* YScIn2N4 (Pmm2), under uniaxial strain of -1% in the [001] direction: r²SCAN E(ε) − E(0) 1.281 meV atom⁻¹, longitudinal stress in uniaxial tension (+) or compression (−) -2.980 GPa